Tl2WBr6 (I4/m) by r²SCAN+U+rVV10 -> in-plane (ab) electron effective mass 2.8 m₀, effective mass of electrons along the crystallographic c axis 8.3 m₀
Ta4S9Br8 (I4mm) by r²SCAN+rVV10 -> in-plane (ab) electron effective mass 3.0 m₀, effective mass of electrons along the crystallographic c axis 5.2 m₀
hexagonal diamond Si by r2SCAN -> in-plane (ab) electron effective mass 0.20 m₀, effective mass of electrons along the crystallographic c axis 1.1 m₀ [measured: Si (phase not stated): electron mass = 0.19 m_e (lowest value of the anisotropic mass), electron mass = 0.19 m_e (light electrons (smaller of two masses))]
RbCeBr3 (Pnma) by r²SCAN+U -> electron effective mass along the b axis 3.5 m₀